Computed values

crystal & system & theory & result \\
\hline
first intermediate in the aqueous cleavage of the Si-O bond of Si(OH)3-OAs(OH)2 (a cluster model of arsenic-doped oxide) by two HF & 3 further explicit waters, etchant at 1 mol/L, its parts already together, associative path; at this point: adduct & ωB97M-V/SMD//B3LYP-D4 & Si-O Wiberg bond order (bond to the leaving group) 0.67; intrinsic atomic orbital charge on the central Si 1.90 e; intrinsic atomic orbital charge on the leaving O -0.95 e; Si-F Wiberg bond order (new bond) 0.47 \\
the second transition state in the aqueous cleavage of the Si-O bond of Si(OH)F2-OSi(OH)3 (a cluster model of SiO2) by OH⁻ with N(CH3)4⁺ & 3 further explicit waters, etchant at 1 mol/L, its parts already together, associative path; at this point: 2 H transfers & ωB97M-V/SMD//B3LYP-D4 & Si-O Wiberg bond order (bond to the leaving group) 0.67; intrinsic atomic orbital charge on the central Si 1.96 e; intrinsic atomic orbital charge on the leaving O -1.03 e \\
aqueous F⁻ + SiF$_3$-OSiH$_3$ (SiO$_2$ cluster model), fourth transition state of Si-O bond cleavage & 6 further explicit waters, etchant at 1 mol/L, associative path; at this point: H transfer & ωB97M-V/SMD//B3LYP-D4 & Si-O Wiberg bond order (bond to the leaving group) 0.42; intrinsic atomic orbital charge on the central Si 1.96 e; intrinsic atomic orbital charge on the leaving O -0.91 e \\
the second transition state in the aqueous cleavage of the Si-O bond of Si(OH)2-O in the ring Si(OH)2O(SiH2O)2 (a cluster model of strained SiO2) by OH⁻ with N(CH3)4⁺ & 3 further explicit waters, etchant at 1 mol/L, its parts already together, associative path; at this point: Si-O breaks & ωB97M-V/SMD//B3LYP-D4 & Si-O Wiberg bond order (bond to the leaving group) 0.26; intrinsic atomic orbital charge on the central Si 1.88 e; intrinsic atomic orbital charge on the leaving O -1.05 e \\
second reaction intermediate (IM2) in the aqueous-phase Si–O scission of the SiO$_2$ model cluster Si(OH)$_2$F-OSiH$_3$ by HF & 1 further explicit water, etchant at 1 mol/L, associative path; at this point: adduct & ωB97M-V/SMD//B3LYP-D4 & Si-O Wiberg bond order (bond to the leaving group) 0.38; intrinsic atomic orbital charge on the central Si 1.98 e; intrinsic atomic orbital charge on the leaving O -0.84 e \\
second activated complex formed when an aqueous HF$_2$⁻ ion cleaves the silicon–oxygen bond of the SiO$_2$ model compound SiF$_3$-OSiH$_3$ & 6 further explicit waters, etchant at 1 mol/L, associative path; at this point: Si-F forms and H transfer & ωB97M-V/SMD//B3LYP-D4 & Si-O Wiberg bond order (bond to the leaving group) 0.64; intrinsic atomic orbital charge on the central Si 2.02 e; intrinsic atomic orbital charge on the leaving O -1.01 e; Si-F Wiberg bond order (forming bond) 0.07 \\
the third transition state in the aqueous cleavage of the Si-O bond of Si(OH)3-OSO2OH (a cluster model of SiO2 in sulfuric acid) by HO2⁻ (keeping its O-O bond) & 3 further explicit waters, etchant at 1 mol/L, associative path; at this point: Si-O breaks & ωB97M-V/SMD//B3LYP-D4 & Si-O Wiberg bond order (bond to the leaving group) 0.23; intrinsic atomic orbital charge on the central Si 1.89 e; intrinsic atomic orbital charge on the leaving O -1.01 e \\
the intermediate in the aqueous cleavage of the Si-O bond of Si(CH3)F2-OSiH3 (a cluster model of a low-k organosilicate) by water & 3 further explicit waters, in pure water, associative path; at this point: adduct & ωB97M-V/SMD//B3LYP-D4 & Si-O Wiberg bond order (bond to the leaving group) 0.71; intrinsic atomic orbital charge on the central Si 1.88 e; intrinsic atomic orbital charge on the leaving O -1.02 e \\
the fourth transition state in the aqueous cleavage of the Si-O bond of SiF3-OSiH3 (a cluster model of SiO2) by H2O2 (keeping its O-O bond) & 3 further explicit waters, etchant at 1 mol/L, associative path; at this point: Si-O breaks & ωB97M-V/SMD//B3LYP-D4 & Si-O Wiberg bond order (bond to the leaving group) 0.09; intrinsic atomic orbital charge on the central Si 2.01 e; intrinsic atomic orbital charge on the leaving O -0.90 e \\
third intermediate in the aqueous cleavage of the Si-O bond of SiF-O at a corner of the prism Si6O9, on the edge between its two triangles, whose other corners bear H (a cluster model of SiO2) by HF & 3 further explicit waters, etchant at 1 mol/L, associative path; at this point: adduct & ωB97M-V/SMD//B3LYP-D4 & Si-O Wiberg bond order (bond to the leaving group) 0.33; intrinsic atomic orbital charge on the central Si 1.92 e; intrinsic atomic orbital charge on the leaving O -0.85 e \\
third transition state in the aqueous cleavage of the Si-O bond of Si(OH)3-OH by H3PO4 & 6 further explicit waters, etchant at 1 mol/L, associative path; at this point: Si-O breaks & ωB97M-V/SMD//B3LYP-D4 & Si-O Wiberg bond order (bond to the leaving group) 0.24; intrinsic atomic orbital charge on the central Si 1.90 e; intrinsic atomic orbital charge on the leaving O -0.75 e \\
fourth transition state in the aqueous cleavage of the Si-O bond of Si(OSi(OH)3)F2-OSi(OH)3 (a cluster model of SiO2) by HF2⁻ & 3 further explicit waters, etchant at 1 mol/L, associative path; at this point: Si-O breaks & ωB97M-V/SMD//B3LYP-D4 & Si-O Wiberg bond order (bond to the leaving group) 0.05; intrinsic atomic orbital charge on the central Si 2.04 e; intrinsic atomic orbital charge on the leaving O -0.92 e \\
second activated complex formed when an aqueous HF$_2$⁻ ion cleaves the silicon–oxygen bond of the SiO$_2$ model compound Si(OH)$_3$-OSiH$_3$ & 6 further explicit waters, etchant at 1 mol/L, associative path; at this point: Si-O breaks and H transfer & ωB97M-V/SMD//B3LYP-D4 & Si-O Wiberg bond order (bond to the leaving group) 0.35; intrinsic atomic orbital charge on the central Si 1.91 e; intrinsic atomic orbital charge on the leaving O -0.90 e \\
first transition state in the aqueous cleavage of the Si-O bond of SiF3-OZr(OH)3 (a cluster model of a silicate of Zr) by HF with H3O⁺ & 3 further explicit waters, etchant at 1 mol/L, its parts already together, associative path; at this point: Si-F forms and H transfer & ωB97M-V/SMD//B3LYP-D4 & Si-O Wiberg bond order (bond to the leaving group) 0.83; intrinsic atomic orbital charge on the central Si 2.07 e; intrinsic atomic orbital charge on the leaving O -0.93 e; Si-F Wiberg bond order (forming bond) 0.17 \\
first intermediate in the aqueous cleavage of the Si-O bond of Si(CH2Cl)(CH3)2-OSiH3 (a cluster model of a silylated oxide or low-k film) by water & 3 further explicit waters, in pure water, associative path; at this point: adduct & ωB97M-V/SMD//B3LYP-D4 & Si-O Wiberg bond order (bond to the leaving group) 0.49; intrinsic atomic orbital charge on the central Si 1.55 e; intrinsic atomic orbital charge on the leaving O -1.01 e \\
the second intermediate in the aqueous cleavage of the Si-O bond of Si(OSiH3)2(O⁻)-OSiH3 (a cluster model of SiO2 in an alkali) by HF with H3O⁺ & 3 further explicit waters, etchant at 1 mol/L, its parts already together, associative path; at this point: adduct & ωB97M-V/SMD//B3LYP-D4 & Si-O Wiberg bond order (bond to the leaving group) 0.41; intrinsic atomic orbital charge on the central Si 1.91 e; intrinsic atomic orbital charge on the leaving O -0.86 e; Si-F Wiberg bond order (new bond) 0.51 \\
first transition state in the aqueous cleavage of the Si-O bond of Si(OH)3-OH by acid hydrolysis with H3O⁺ & 2 further explicit waters, etchant at 1 mol/L, associative path; at this point: Si-O forms & ωB97M-V/SMD//B3LYP-D4 & Si-O Wiberg bond order (bond to the leaving group) 0.53; intrinsic atomic orbital charge on the central Si 1.93 e; intrinsic atomic orbital charge on the leaving O -0.73 e; Si-O Wiberg bond order (forming bond) 0.23 \\
second reaction intermediate (IM2) in the aqueous-phase Si–O scission of the SiO$_2$ model cluster Si(OSiH$_3$)F$_2$-OSiH$_3$ by H$_3$PO$_4$ & 4 further explicit waters, etchant at 1 mol/L, associative path; at this point: adduct & ωB97M-V/SMD//B3LYP-D4 & Si-O Wiberg bond order (bond to the leaving group) 0.42; intrinsic atomic orbital charge on the central Si 1.98 e; intrinsic atomic orbital charge on the leaving O -0.85 e \\
2nd TS of Si-O scission in SiO$_2$ wet etching (etchant H$_3$PO$_4$, water solvent, cluster model Si(OH)$_3$-OSiH$_3$) & 1 further explicit water, etchant at 1 mol/L, associative path; at this point: H transfer & ωB97M-V/SMD//B3LYP-D4 & Si-O Wiberg bond order (bond to the leaving group) 0.46; intrinsic atomic orbital charge on the central Si 1.87 e; intrinsic atomic orbital charge on the leaving O -0.93 e \\
fourth intermediate in the aqueous cleavage of the Si-O bond of Si(NH2)2(OH)-OSiH3 (a cluster model of silicon oxynitride) by HF with HCl & 3 further explicit waters, etchant at 1 mol/L, its parts already together, associative path; at this point: adduct & ωB97M-V/SMD//B3LYP-D4 & Si-O Wiberg bond order (bond to the leaving group) 0.59; intrinsic atomic orbital charge on the central Si 1.85 e; intrinsic atomic orbital charge on the leaving O -1.04 e; Si-F Wiberg bond order (new bond) 0.51 \\
the intermediate in the aqueous cleavage of the Si-O bond of Si(CH2OH)(OH)2-OSiH3 (a cluster model of a low-k film or a silane's monolayer) by F⁻ & 3 further explicit waters, etchant at 1 mol/L, associative path; at this point: adduct & ωB97M-V/SMD//B3LYP-D4 & Si-O Wiberg bond order (bond to the leaving group) 0.53; intrinsic atomic orbital charge on the central Si 1.79 e; intrinsic atomic orbital charge on the leaving O -1.03 e; Si-F Wiberg bond order (new bond) 0.43 \\
the second intermediate in the aqueous cleavage of the Si-O bond of Si(CH2CH2CF3)(OH)2-OSiH3 (a cluster model of a low-k film or a silane's monolayer) by water (helped by H3PO4) & 3 further explicit waters, etchant at 1 mol/L, associative path; at this point: adduct & ωB97M-V/SMD//B3LYP-D4 & Si-O Wiberg bond order (bond to the leaving group) 0.49; intrinsic atomic orbital charge on the central Si 1.76 e; intrinsic atomic orbital charge on the leaving O -0.99 e \\
the second intermediate in the aqueous cleavage of the Si-O bond of Si(OH)3-OSi(OH)2F (a cluster model of SiO2) by acid hydrolysis with H3O⁺ & 3 further explicit waters, etchant at 1 mol/L, associative path; at this point: adduct & ωB97M-V/SMD//B3LYP-D4 & Si-O Wiberg bond order (bond to the leaving group) 0.37; intrinsic atomic orbital charge on the central Si 1.90 e; intrinsic atomic orbital charge on the leaving O -0.86 e \\
second intermediate in the cleavage of the Si–O bond of the SiO$_2$ cluster model Si(OSiH$_3$)$_2$(OH)-OH by H$_2$PO$_4$⁻ in aqueous solution & 3 further explicit waters, etchant at 1 mol/L, associative path; at this point: adduct & ωB97M-V/SMD//B3LYP-D4 & Si-O Wiberg bond order (bond to the leaving group) 0.35; intrinsic atomic orbital charge on the central Si 1.87 e; intrinsic atomic orbital charge on the leaving O -0.73 e \\